When the recoil ejection of SiHF from the surface of hydrogen-terminated Si$_{0.5}$Ge$_{0.5}$ (100)-(2×1) with singly capped dimer atoms, modified by adding 0.8 × 10¹⁴ cm⁻² of HF (recoil group: whole SiHF, direction: outward normal, Si-Si bonds to surface: 2, depth of group's Si below highest atom: 1.47 Å, cell: 1.22 nm², temperature: 0 K) is calculated with r2SCAN molecular dynamics (remark: not checked against measurements), the outward kinetic energy left to the SiHF once it has escaped (estimated after a recoil of 7.019 eV) is 0.33 eV.